* graphite (C) [P63/mmc, #194], neutral Li in an interstitial position (Li_{i}), relative to the pure elements, supercell of 48 atoms: rVV10 (remark: doubtful) defect formation energy 0.1 eV
* rock-salt LuSe [Fm-3m, #225], Y at the Lu position (Y_{Lu}), 1/16 substitution: DFT (PBE) (remark: doubtful) substitution energy -0.4 eV